DFT results

Sb2S5 (antimonic sulfide) (Ama2) by HSE → calculated least direct gap 1.93 eV
Be2SnSiP4 (I-4) by r²SCAN → calculated least direct gap 1.56 eV